First-principles data

According to PET-OMAD-S (machine-learned potential), a neutral vacant Al site (site 2 of 3) in orthorhombic In₃GaAl₃As₇ (Imm2) (supercell size: 28 atoms, reference: pure elements) has a defect formation energy of 3.59 eV.